Simulation summary

Q: What does transition-state theory on rev-vdW-DF2//r2SCAN+rVV10 give for the reaction O-W(NtBu)2(NMe2)* + NH3 → O-W(NtBu)(NH2)(NHtBu)(NMe2)* (addition across a double bond; following O-H* + W(NtBu)2(NMe2)2 → O-W(NtBu)2(NMe2)* + HNMe2; the grafted W is bonded to one O of the surface) on α-cristobalite SiO2(101) with a single-silanol density of 4.9 nm⁻² (simulation cell of area 1.63 nm²) (remark: not checked against measurements)?
A: The log10 of the reaction rate per free site (s⁻¹) from the gas phase at 1 Torr and 100 °C is -9.5, the log10 of the reaction rate per free site (s⁻¹) from the gas phase at 1 Torr and 200 °C is -7.1, the log10 of the reaction rate per free site (s⁻¹) from the gas phase at 1 Torr and 300 °C is -5.5 and the log10 of the reaction rate per free site (s⁻¹) from the gas phase at 1 Torr and 400 °C is -4.3.